Computed values

When Cs2PbF6 (space group Fm-3m) is calculated with r2SCAN, the bulk modulus K is 14 GPa.
We ran HSE06 on Rb2NbHO3 (space group I4mm) and found that its magnetization M is 0.00 Bohr magnetons per atom.